moissanite-6H (silicon carbide), temperature: 300, carriers: electrons, doping: 19; r2SCAN; mobility of electrons at 300 K by AMSET along the second-best axis 1839 cm²/(V s); share of polar phonons in the pure crystal's scattering of electrons at 300 K 47 %; rate at which polar phonons scatter electrons in the pure crystal at 300 K 1.3 per ps; mobility with 10¹⁹ electrons per cm³ at 300 K by AMSET 154 cm²/(V s); conductivity with 10¹⁹ electrons per cm³ at 300 K by AMSET 247 S/cm; peak power factor with electrons at 300 K by AMSET along the best axis 70.7 μW/(cm K²)